Computed values

With rev-vdW-DF2, we obtain for the band of the O-H stretch of weakly hydrogen-bonded OH bonded to Si (the lower in wavenumber of 2 such; one mode per cell) at the reacting site before the step O-HfCl3* + O → O-HfOCl2* + Cl (earlier: HfCl4 binds at O-H and loses Cl as HCl) on low-cristobalite SiO2(101) (single-silanol coverage: 4.9 nm⁻²) (lateral cell size 1.6 nm²) (remark: such values missed their lab check in r2SCAN+rVV10) a vibrational frequency in the harmonic approximation of 3555 cm-1.
With r2SCAN, we obtain for the B-Y pair (B_Al–Y_Al) in wurtzite aluminum nitride (charge +1, Cs symmetry, local vibrational mode: the highest of 2, mainly a stretch of N-B) a vibrational frequency in the harmonic approximation of 1095 cm-1, an ω_harm (defect B: ¹¹B → ¹⁰B) of 1128 cm-1 and a harmonic vibrational frequency with one ¹⁴N atom 1.46 Å from the defect's B replaced by ¹⁵N of 1083 cm-1.
Calculations on the C-Ga pair (C_O–Ga_Zr) in monoclinic zirconia (space group P2_1/c) (charge +3, at a 3-fold site of O, C1 symmetry, local vibrational mode: the 2nd highest of 3) with RPBE at r2SCAN's lattice (remark: its lab check passed, but had no case like this) yield a vibrational frequency in the harmonic approximation of 1395 cm-1.
With rev-vdW-DF2, we obtain for the band of the bend of OH bonded to two Hf (the 3rd highest in wavenumber of 5 such; 2 modes per cell) at the reacting site after the step O-H* + TiCl4 → O-TiCl3* + HCl on HfO2(-111) (monoclinic, hydroxylated, terminal OH 2.3/nm², bridging OH 2.3/nm²) (lateral cell size 1.3 nm²) (remark: such values missed their lab check in r2SCAN+rVV10; the product may have lower forms) a mean harmonic wavenumber weighted by IR intensity of 927 cm-1.
Calculations on N on Se's site next to a vacancy of Zn in zinc-blende ZnSe (space group F-43m) (charge -2, C3v symmetry, local vibrational mode: the highest of 2, 2-fold degenerate) with r2SCAN yield a vibrational frequency in the harmonic approximation of 560 cm-1, a harmonic vibrational frequency (64-site supercell, single k-point) of 562 cm-1 and a harmonic wavenumber after ¹⁴N → ¹⁵N isotopic substitution at the defect N atom of 542 cm-1.
Calculations on the Cu-Li pair (Cu_Zn–Li_i) in zincite (zinc oxide) (charge 0, Cs symmetry, local vibrational mode: the 2nd highest of 7) with PBEsol at r2SCAN's lattice (remark: its lab check passed, but had no case like this) yield a vibrational frequency in the harmonic approximation of 641 cm-1.
Calculations on Mg on Ga's site in wurtzite GaN (space group P63mc) (charge -1, C3v symmetry, local vibrational mode: the highest of 2, 2-fold degenerate, in a phonon gap) with r2SCAN (remark: its lab check passed, but had no case like this) yield a vibrational frequency in the harmonic approximation of 373 cm-1, a harmonic vibrational wavenumber (fewer displacements, as in the comparison of functionals) of 375 cm-1 and a vibrational frequency in the harmonic approximation with magnesium-26 rather than magnesium-24 in the defect center of 367 cm-1.
With r2SCAN+rVV10, we obtain for the band of the symmetric N-H stretch of hydrogen-bonded NH2 bonded to Hf and Si (one mode per cell) at the reacting site after the step N-H* + HfCl4 → N-HfCl3* + HCl on (0001) surface of β-Si3N4 bearing 6.0 NH2 and 6.0 NH per square nanometer (lateral cell size 1.5 nm²) (remark: such values missed their lab check in r2SCAN+rVV10; the product may have lower forms) a vibrational frequency in the harmonic approximation of 3378 cm-1 and a harmonic band position after H → D exchange of 2446 cm-1.